According to AM05, V5CuFe4 (space group P4/mmm) (remark: doubtful: it includes the strain energy of another functional's geometry) has an energy of formation of -0.1 eV/atom.

According to r2SCAN, cubic AuCuSb (space group P2₁3) has an energy of formation of 0.0 eV/atom.

At the PBEsol level, Rb2ZnF2I2 (space group I4/mmm) shows an energy of formation of -1.8 eV/atom.

According to PBEsol, monoclinic Y₄BiTe₃ (space group P2/c) has an energy of formation of -1.3 eV/atom.

According to r2SCAN, Zn2Ga2N2SO (space group Pm) has an energy of formation of -0.8 eV/atom.

At the r2SCAN level, orthorhombic BaSeI (space group Immm) shows an energy of formation of -1.9 eV/atom.

According to PBEsol, orthorhombic ScNi₂Al₅ (space group Immm) has an energy of formation of -0.5 eV/atom.

According to r2SCAN, trigonal ordered Mg₀.₂₅Hg₀.₇₅Se₀.₅Te₀.₅ (space group P3m1) has an energy of formation of -0.4 eV/atom.

At the HSE06 level, trigonal MnAs₂Se₂ (space group P-3m1) (remark: doubtful: it includes the strain energy of another functional's geometry) shows an energy of formation of 0.0 eV/atom.

According to PBEsol, tetragonal Sc₃IrRhGa (space group I4/mmm) has an energy of formation of -0.9 eV/atom.

According to r2SCAN, orthorhombic Co₃Pt₅ (space group Pmm2) has an energy of formation of 0.0 eV/atom.

According to MACE-MPA-0 (machine-learned potential), GaPO4 (space group P6222) has an energy of formation of -2.3 eV/atom. Experimentally, GaPO4 (trigonal, P3121) has a formation enthalpy of -1413 kJ/mol.

At the PBEsol level, rhombohedral Ti₂CoPtSi₂ (space group R3m) shows an energy of formation of -0.5 eV/atom.

According to r2SCAN, IrNi2Si4 (space group R-3m) has an energy of formation of -0.4 eV/atom.

According to LDA, tetragonal ScRhIn₅ (space group P4/mmm) has an energy of formation of -0.4 eV/atom.

At the WC level, cubic WMnFeZn (space group F-43m) shows an energy of formation of 0.0 eV/atom.

According to rVV10, trigonal Al₃PAs₂ (space group P-3m1) has an energy of formation of -0.2 eV/atom.

According to OFR2, PtNi6Cu (space group P4/mmm) (remark: doubtful: it includes the strain energy of another functional's geometry) has an energy of formation of 0.0 eV/atom.

According to r2SCAN, SrLuAgSSe2 (space group Cmcm) has an energy of formation of -1.7 eV/atom.

According to HSE06, thortveitite-type scandium disilicate (remark: doubtful: it includes the strain energy of another functional's geometry) has an energy of formation of -3.4 eV/atom.

At the PBEsol level, tetragonal WMo₂Ru₂ (space group I4mm) shows an energy of formation of 0.2 eV/atom.

According to PET-OMat-S (machine-learned potential), tetragonal LuCoC₂ (space group P4/nmm) has an energy of formation of -0.4 eV/atom.

According to r2SCAN, monoclinic Pd₄In₂SnSb (space group Pm) has an energy of formation of -0.5 eV/atom.

At the PBEsol+D3 level, K2MgGeS4 (space group I-42m) shows an energy of formation of -1.2 eV/atom.